Simulation summary

compound & symmetry & functional & volumetric mass density [g/cm^3] & formation energy ΔE$_{cp}$ relative to the most competing phases [meV per atom] & cohesive energy of the solid [eV per atom] \\
\hline
NbSe$_5$ & P-1, #2 & r2SCAN+rVV10 & 5.41 & 134 & 3.79 \\